formula & space group & theory & remark & enthalpy of formation [eV/atom] \\
\hline
Mo$_{3}$Ru & P2$_{1}$/m & r2SCAN+rVV10 & doubtful: it includes the strain energy of another functional's geometry & 0.25 \\